Simulation summary

crystal & symmetry & case & method & remark & result \\
\hline
amorphous phase of In-Ga-Zn-O with 5:1:6 cation stoichiometry & - & Zn atom (bonded to 4 O at 1.91 to 2.15 Å), defect-free, melt-quenched sample 6 & r2SCAN with semicore states & such values missed their lab check; a learned potential made the glass & zinc-67 quadrupolar coupling C_Q 27.4 MHz \\
a-C:H (36% H) containing one added Al atom & - & in charge state 0, mean value across supercells & r²SCAN & the glass is a bond-switching model; charge or spin leaves the guest in some cells & Bader net charge q$_B$ of Al at the top of the migration barrier 1.00 e; total magnetisation at the diffusion saddle point 1 μ_B; nearest-neighbor distance of Al at the transition state of migration 1.77 Å; elastic strain energy of the glass network at the migration transition state 2.69 eV \\
otherwise clean Ge(001)-2×1 & - & reaction PHC(CH3)3* → PC(CH3)3* + H* (decomposition of an adsorbed fragment; the group's H moves to a surface Ge atom that is bonded to its site, and its P atom bonds to a surface Ge atom that is bonded to its site) at neighbouring atoms of two dimers in one row (Ge-PHC(CH3)3 and Ge-H), 2.56 nm² cell & r2SCAN+rVV10 & not checked against measurements & reaction energy ΔE 0.11 eV; ΔE$_{rxn}$, product at the best site found -0.04 eV \\
monoclinic ZrO$_2$ & - & Cl$_\text{O}$-N$_\text{O}$, charge +3, spin 1/2, on the O site with 3 Zr at a mean 2.09 Å and the O site with 3 Zr at a mean 2.09 Å, about C1 symmetry, nucleus: Zr with 6 O at 2.07 to 2.34 Å and 1 N at 2.26 Å, 2.26 Å from the atom with the most spin & HSE06 & the isotropic part lacks core polarization & anisotropic component (A∥ − A$_{iso}$)/2 of the ⁹¹Zr hyperfine tensor -0.81 MHz \\
bare monoclinic HfO2(001) & - & F atom (bonded to Mo; F-Mo 1.81 Å; one of 2 alike) of intact adsorbed MoF6, coverage 0.95 per nm² & PBEsol ΔSCF on r2SCAN+rVV10 geometries & its lab check passed, but had no case like this; the surface is metastable, as it has a lower form; partly dissociated, with a bond stretched by over 18%; at best metastable, as a reacted form is lower; a bond of the surface opens; less sure, as electrons probably drifted into a level that the hole pulls down & BE(F 1s) relative to E$_{vac}$ of the surface prior to adsorption (single-line experimental calibration) 691.24 eV \\
sapphire (Al$_2$O$_3$) & - & Ca$_\text{Al}$-V$_\text{O}$, charge +2, spin 1/2, about C1 symmetry, nucleus: O with 4 Al at 1.86 to 2.00 Å, 2.61 Å from the atom with the most spin & HSE06 & - & integrated p spin density inside the atomic PAW sphere 0.024 electrons \\
wurtzite BeO & - & C$_\text{Be}$ center, -2 charge state, C relaxes to an interstitial-like position next to the vacated site & HSE06 & - & carbon–oxygen separation (2nd closest O atom neighbouring C or its initial position) 2.59 Å; spring constant for stretching between carbon and the 2nd closest oxygen atom adjacent to it or to its initial position -0.6 eV/Å²; C–O distance for the 3rd nearest O atom among the neighbors of C and of its initial site 2.98 Å; C–O stretching force constant for the 3rd nearest O among the neighbors of C and of its initial site 0.0 eV/Å²; interatomic distance between C and the 4th nearest of the oxygen atoms neighboring it or its starting position 3.15 Å; longitudinal spring constant between carbon and its 4th nearest oxygen atom among the neighbors of its relaxed and initial positions -0.5 eV/Å² \\
amorphous SiO$_2$ surface bearing 1.4 free OH groups per square nanometer & - & etch step (*O)3Si(OH) + HF(g) + H2O(g) → (*O)2SiF(OH) + *OH + H2O(g) (HF breaking the Si-O back bond, with H2O as the proton's relay), Si center with Si-O distances of 1.62, 1.63, 1.65 and 1.66 Å before reaction, 1.66 Å bond cleaved, 1.45 nm² simulation cell & rev-vdW-DF2//r2SCAN+rVV10 & not checked against measurements; one patch of a glass that a learned potential made; one site of one small amorphous model; the surface is metastable, as it has a lower form & simultaneous adsorption energy of both reactant molecules (below zero when bound) -1.24 eV \\
OsAl & Pm-3m, #221 & vacancy-assisted palladium migration, substitutional on the Al site, paired with V_Al & RPBE on r2SCAN geometries & not checked against measurements; a lower, disordered structure isn't counted; an upper bound; activation energies built on it missed their lab check & barrier to long-range 3D migration 3.74 eV; E$_{saddle}$,max (solute hops) − E$_{min}$ (solute–vacancy pair) 1.07 eV \\
amorphous In-Ga-Zn oxide (In:Ga:Zn = 3:1:2) & - & O atom (bonded to 1 In, 1 Ga and 2 Zn; 2.89 Å from the defect) at an O vacancy (charge +2; the missing O was bonded to 1 In, 2 Ga and 1 Zn; nearest metals Zn at 2.2 Å, Ga at 2.3 Å, Ga at 2.4 Å, In at 2.5 Å and Zn at 3.4 Å) & r²SCAN & such values missed their lab check; a learned potential made the glass & ¹⁷O quadrupole coupling C_Q (eQV_zz/h) -2.88 MHz; EFG asymmetry parameter η 0.47 \\
amorphous Ga-Zn oxide (Ga:Zn = 1:5) & - & O vacancy holding one H (charge 0; as H on metal; the missing O was bonded to 2 Ga and 1 Zn; nearest metals Ga at 1.9 Å, Ga at 2.1 Å, Zn at 2.5 Å, Zn at 2.8 Å and Zn at 2.8 Å) & LAK on r2SCAN geometries & not checked against measurements; a learned potential made the glass; it may ionize in a larger cell; this form is never the stable one in HSE06 & second-moment width √M$_2$ of the full In, Ga and H ESR hyperfine envelope 0.5 mT; standard deviation σ of the entire In, Ga and H hyperfine pattern in ESR after removing the nucleus with the largest contribution 0.4 mT; participation ratio P of the spin distribution (~150-atom cell, whole cell = 1) 0.052 \\
bulk ZnTe (F-43m) in which 3.12% of the tellurium sites are occupied by phosphorus (impurity density 5.6×10²⁰ cm⁻³) & - & periodic impurity array (q = 0), undoped r2SCAN+rVV10 latt. params., w/o SOC & r²SCAN & not checked against measurements & E$_{VBM}$ − E$_F$ of the pure host at equal hole concentration with a homogeneous compensating background charge 0.160 eV \\